DFT results

orthorhombic ScSF (space group Pnma) | PET-OMat-S+D3(BJ) (machine-learned potential) | atomic volume: 16 Å³/atom
InAlPSb (space group Pmm2), at 3 GPa | r²SCAN+D4 | atomic volume: 26 Å³/atom